DFT results

With B3LYP-D4/C-PCM, we obtain for the transition state in the aqueous oxidation of the Ge-H bond of GeH(GeH3)2-H (a cluster model of germanium) by H2O2 with F⁻ (3 further explicit waters, etchant at 1 mol/L, its parts already together, one-step oxidation; at this point: Ge-O forms, H-O forms, Ge-H breaks, O-O breaks and H transfer) a Ge–H(leaving group) distance of 1.663 angstrom, a magnitude of the imaginary frequency ν‡ of 841 1/cm, a forming Ge–O bond distance of 2.948 angstrom and an angle between the incoming and leaving groups at the reaction center of 9 deg.

With B3LYP-D4/C-PCM, we obtain for the second transition state in the aqueous cleavage of the Ge-H bond of Ge(SiH3)2(OH)-H (a cluster model of SiGe) by F⁻ (3 further explicit waters, etchant at 1 mol/L, associative path; at this point: Ge-H breaks and 2 H transfers) a Ge–H(leaving group) distance of 2.172 angstrom and a magnitude of the imaginary frequency ν‡ of 771 1/cm.

Calculations on the protolytic elimination of H2 from GeH4 + HCOOH to form GeH3OCHO in the gas phase with ωB97X-D3(BJ) yield a length of the reacting Ge–H bond in the first reactant of 1.53 angstrom, a Mayer bond order (MBO) of the reactive Ge–H bond in the first reactant of 0.96, a Hirshfeld charge q_Ge in reactant 1 of 0.24 e, a R_H–O (reacting bond in reactant 2) of 0.97 angstrom and a H-O Mayer BO (reacting bond, reactant 2) of 0.95.

With B3LYP-D4/C-PCM, we obtain for the first transition state in the aqueous cleavage of the Ge-H bond of GeH(GeH3)(OH)-H (a cluster model of germanium) by F⁻ (3 further explicit waters, etchant at 1 mol/L, associative path; at this point: Ge-F forms) a Ge–H(leaving group) distance of 1.577 angstrom, a magnitude of the imaginary frequency ν‡ of 37 1/cm, a forming Ge–F bond distance of 2.508 angstrom and an angle between the incoming and leaving groups at the reaction center of 178 deg.

Calculations on the intermediate in the aqueous oxidation of the Ge-H bond of Ge(GeH3)F2-H (a cluster model of germanium) by HO2⁻ (3 further explicit waters, etchant at 1 mol/L, multistep oxidation; at this point: adduct) with B3LYP-D4/C-PCM yield a Ge–H(leaving group) distance of 1.533 angstrom, a new-bond length d(Ge–O) of 1.891 angstrom and a new bond–leaving group bond angle of 113 deg.

Calculations on the transition state in the aqueous oxidation of the Ge-H bond of Ge(GeH3)2(OH)-H (a cluster model of germanium) by peracetic acid (3 further explicit waters, etchant at 1 mol/L, one-step oxidation; at this point: Ge-O forms, H-O forms, Ge-H breaks and O-O breaks) with B3LYP-D4/C-PCM yield a Ge–H(leaving group) distance of 1.630 angstrom, a magnitude of the imaginary frequency ν‡ of 802 1/cm, a forming Ge–O bond distance of 2.979 angstrom and an angle between the incoming and leaving groups at the reaction center of 14 deg.

Calculations on gaseous GeH(NH2)3 (name: triaminogermane) with ωB97X-D3(BJ) yield a center-to-ligand Ge-H separation of 1.540 angstrom, a center-to-ligand Ge-N separation of 1.835 angstrom, a θ_min(H–Ge–N) of 106 deg, a widest H–Ge–N angle of 120 deg, a min ∠N-Ge-N of 103 deg and a θ_max(N–Ge–N) of 121 deg.

Calculations on the intermediate in the aqueous cleavage of the Ge-H bond of GeH(GeH3)F-H (a cluster model of germanium) by HF (3 further explicit waters, etchant at 1 mol/L, associative path; at this point: adduct) with B3LYP-D4/C-PCM yield a Ge–H(leaving group) distance of 1.536 angstrom.

With ωB97X-D3(BJ), we obtain for gaseous GeH⁺ (singlet, cation of: germylidyne radical) an internuclear separation R(Ge–H) of 1.580 angstrom.

Calculations on gaseous GeH(CF3) (name: hydrido(trifluoromethyl)germanium) with ωB97X-D3(BJ) yield an internuclear separation R(Ge–H) of 1.582 angstrom, an internuclear separation R(Ge–C) of 2.056 angstrom and a C-Ge-H bond angle of 89 deg.

With B3LYP-D4/C-PCM, we obtain for the transition state in the aqueous oxidation of the Ge-H bond of GeH(GeH3)2-H (a cluster model of germanium) by ClO⁻ (3 further explicit waters, etchant at 1 mol/L, one-step oxidation; at this point: Ge-O forms, H-O forms, Ge-H breaks and O-Cl breaks) a Ge–H(leaving group) distance of 1.652 angstrom, a magnitude of the imaginary frequency ν‡ of 642 1/cm, a forming Ge–O bond distance of 2.937 angstrom and an angle between the incoming and leaving groups at the reaction center of 7 deg.

With B3LYP-D4/C-PCM, we obtain for the first transition state in the aqueous cleavage of the Ge-H bond of GeH(GeH3)F-H (a cluster model of germanium) by HF (3 further explicit waters, etchant at 1 mol/L, associative path; at this point: Ge-F forms and 2 H transfers) a Ge–H(leaving group) distance of 1.534 angstrom, a magnitude of the imaginary frequency ν‡ of 514 1/cm, a forming Ge–F bond distance of 2.064 angstrom and an angle between the incoming and leaving groups at the reaction center of 86 deg.

With ωB97X-D3(BJ), we obtain for gaseous GeH(SiH3)⁻ (doublet, anion of: hydrido(silyl)germanium) a center-to-ligand Ge-H separation of 1.609 angstrom, an internuclear separation R(Ge–Si) of 2.405 angstrom and a H-Ge-Si bond angle of 90 deg.

Calculations on the second transition state in the aqueous oxidation of the Ge-H bond of Ge(GeH3)2F-H (a cluster model of germanium) by HO2⁻ (3 further explicit waters, etchant at 1 mol/L, multistep oxidation; at this point: H-O forms, Ge-H breaks, O-O breaks and H transfer) with B3LYP-D4/C-PCM yield a Ge–H(leaving group) distance of 1.698 angstrom and a magnitude of the imaginary frequency ν‡ of 820 1/cm.

Calculations on gaseous GeH(CF3)⁻ (doublet, anion of: hydrido(trifluoromethyl)germanium) with ωB97X-D3(BJ) yield an internuclear separation R(Ge–H) of 1.606 angstrom, an internuclear separation R(Ge–C) of 2.083 angstrom and a C-Ge-H bond angle of 90 deg.

Calculations on the first transition state in the aqueous cleavage of the Ge-H bond of Ge(SiH3)(OH)2-H (a cluster model of SiGe) by water (3 further explicit waters, in pure water, associative path; at this point: Ge-O forms and 2 H transfers) with B3LYP-D4/C-PCM yield a Ge–H(leaving group) distance of 1.540 angstrom, a magnitude of the imaginary frequency ν‡ of 768 1/cm, a forming Ge–O bond distance of 2.030 angstrom and an angle between the incoming and leaving groups at the reaction center of 84 deg.

Calculations on gaseous GeHFCl⁻ (singlet, anion of: chlorofluorogermyl radical) with ωB97X-D3(BJ) yield an internuclear separation R(Ge–H) of 1.618 angstrom, an internuclear separation R(Ge–F) of 1.829 angstrom, an internuclear separation R(Ge–Cl) of 2.338 angstrom, a Cl-Ge-F bond angle of 97 deg, a Cl-Ge-H bond angle of 92 deg and a F-Ge-H bond angle of 94 deg.